Simulation summary

1. MnAl2Sn (P4/mmm): r²SCAN heat of formation 0.1 eV/atom
2. InZr₂SiN₅ (P2₁/c, No. 14): r²SCAN calculated min. direct gap 2.27 eV
3. CrPoBr (P2₁/m, No. 11): r2SCAN+rVV10 heat of formation -0.6 eV/atom
4. TeO₃ (P4₁2₁2, No. 92): r²SCAN net magnetic moment μ 0.0 μB per atom
5. Bi₂Ge₂O₇ (Fd-3m, No. 227): SCAN crystallographic density D_x 8.54 g cm⁻³
6. Ti₂ON₂ (Iba2, No. 45): r2SCANh volume per atom 10 Å3/atom
7. Sr2TiSiO6 (Pnma), no spin: r²SCAN volume per atom 13 Å3/atom
8. GeNb₂O₇ (Pnma, No. 62): r2SCAN+rVV10 heat of formation -2.6 eV/atom
9. Cr4HfTe5 (P-6m2): r²SCAN heat of formation -0.4 eV/atom
10. MgZrSe₃ (P2₁/m, No. 11): r2SCAN+rVV10 calculated band-gap energy 0.8 eV
11. CuTcO3 (Cc): r2SCAN+U volume per atom 11 Å3/atom
12. Fe₃O₄ (Ama2, No. 40): r2SCAN+U crystallographic density D_x 5.04 g cm⁻³, energy relative to competing phases 39 meV/atom; vs experiment: Fe3O4 (magnetite, Fd-3m): density = 5.17 g/cm³
13. cristobalite-like BPO₄: diffusion Monte Carlo on cohesion (with LDA's fixed nodes) atomisation energy per atom calculated with diffusion QMC 5.98 eV/atom
14. Mg₅Fe₂O₈ (P-3m1, No. 164): r²SCAN shear elastic modulus 62 GPa, elastic modulus 154 GPa
15. Ba₅Ru₂O₉(O₂) (C2/c, No. 15): PBEsol+DMFT at 600 K, paramagnetic max. local √⟨m_z²⟩ (DMFT) 2.60 Bohr magnetons, maximum persistent local moment μ_loc (one Cartesian component, paramagnetic DMFT) 2.26 Bohr magnetons, DMFT band gap in the paramagnetic phase 0.7 eV
16. BaLaV2O6 (P42/mmc): r2SCAN+U net magnetic moment μ 0.0 μB per atom